Within r²SCANh, LuInO3 [Ibca] is found to have a formation energy of -2.84 eV per atom.
Hf1 Li1 Mn1 Se4 [Imma, orthorhombic] was studied in r²SCAN, where its atomic volume equals 23.2 Å3/atom.
Within HSE06, BaZn2(PO4)2 [P21/c] is found to have a calculated smallest valence-to-conduction band separation at the same k-point of 6.12 eV and a calculated Eg (with SOC) of 6.12 eV.
Within r²SCAN+rVV10, Ag3 Tb1 Te3(01-12) [R-3, rhombohedral] is found to have an E_surf of 0.49 J m⁻².